{"formula": "CsK₂ScV₂O₈", "sg": "#164", "case": "-3% axial strain in the [11-20] direction", "xc": "PBE", "average transverse strain [%]": 0.882}
{"formula": "SrZrSe3", "sg": "P63/mmc", "xc": "PBEsol", "formation enthalpy [eV per atom]": -1.5}
{"formula": "yttrium scandium tantalum oxide (YScTa₂O₈)", "sg": "#3", "case": "ε_biax = +1.5% in the (001) plane, all other strains zero", "xc": "GW (G₀W₀@PBE)", "computed direct gap E_g,dir [eV]": 5.891}
{"formula": "tin lanthanum tantalum oxide (Sn₂LaTaO₆)", "sg": "#12", "xc": "PBE", "average Sn-site bond length (5 nearest neighbors) [Å]": 2.489}